Calculated properties

When Sr2YSbO6 (P21/c) is calculated with HSE, the computed band gap is 5.78 eV. When a neutral indium monovacancy (VIn) in Pd8In2Te (#123) (indium chemical potential at its upper limit) is calculated with r²SCAN, the formation energy is 3.29 eV. When Zr5Zn39 (#12) is calculated with r²SCAN, the density is 7.56 g/cm³, the energy above competing phases is -6 meV/atom, the cohesive energy is 2.15 eV/atom and the states at Fermi level is 0.28 per eV per atom. We ran HSE on ZnGa2SiAs4 (#121) and found that its computed band gap is 1.62 eV. When the (010) surface of ZrBi (Cmcm) is calculated with RPBE, the adsorption energy of N by RPBE is -2.97 eV. We ran HSE on Li2SiF6 (P321) and found that its computed band gap is 11.14 eV. We ran r²SCAN on Sc4CN (#10) and found that its bulk modulus is 94 GPa. We ran r²SCAN on TaFeP (#62) and found that its density is 11.92 g/cm³, its energy above competing phases is -47 meV/atom, its cohesive energy is 6.07 eV/atom and its states at Fermi level is 0.23 per eV per atom.